compound & space group & case & functional & remark & result \\
\hline
HfZrNb2O8 & P422 & - & GGA-PBE & - & ρ 7.231 g/cc; mean nearest-neighbour distance 2.015 Å; cell length a 5.134 Å; c lattice constant 5.084 Å; average distance from the Nb site to its 4 nearest neighbors 1.976 Å \\
PdNi7Ge4Si4 & Pm & +1.6% uniaxial strain along [001], other dimensions held & GGA-PBEsol & - & density of states N(E) averaged over approximately E_F ± 0.4 eV 0.309 states/eV per atom; total energy per atom referenced to zero strain 2.219 meV per atom; uniaxial stress (tension positive) 3.298 GPa \\
Ga3NP2 & No. 156 & - & GGA-PBE & - & cell length a 3.690 Å; c lattice constant 9.041 Å; ρ 4.441 g/cc; mean nearest-neighbour distance 2.180 Å \\
B2 MnHg & - & [001] axis strained uniaxially by +1% & GGA-PBEsol & - & ρ 12.55 g/cc; mean nearest-neighbour distance 2.800 Å; smallest first-neighbour distance of manganese 2.800 Å; largest Mn–ligand distance in the first coordination shell 2.800 Å; ⟨ε_⊥⟩ -0.502 % \\
InAl2N3 & No. 164 & -2% equibiaxial strain in (0001) & LDA & - & calculated minimum direct band gap 2.882 eV \\
Ni2PdPtGe4 & No. 6 & [001] axis strained uniaxially by -2% & GGA-PBE & - & largest Ni–ligand distance in the first coordination shell 2.957 Å; ⟨ε_⊥⟩ 0.684 % \\
ScAuCdAl & F-43m & - & PBEsol+SOC & - & density of states N(E) averaged over approximately E_F ± 0.2 eV 0.343 states/eV per atom; mean Fermi speed 6.959 10⁵ m/s \\
In2Al3NP4 & Cm & -2% biaxial strain in the (010) plane & MACE-MPA-0 (machine-learned potential) & - & total energy per atom referenced to zero strain 9.142 meV per atom; mean in-plane stress (negative in compression) -3.693 GPa \\
Mo4S5Se3 & No. 6 & -1.6% equibiaxial strain in (001) & GFN1-xTB (tight binding) & doubtful: it relaxed to a cell whose proportions differ from the given one's by over 8% & volume 18.2 Å3/atom \\
InScSb2Se6 & - & 2D sheet & HSEsol & doubtful & ionization potential (IP) 5.63 eV \\
rhombohedral perovskite TiHgO3 & No. 167 & [1-100] axis strained uniaxially by +2% & GGA-PBEsol & - & ⟨ε_⊥⟩ -0.687 % \\
ZnGeN2 & P3m1 & - & PBE+D3(BJ) & doubtful: it includes the strain energy of another functional's geometry & E_f -0.04 eV/atom \\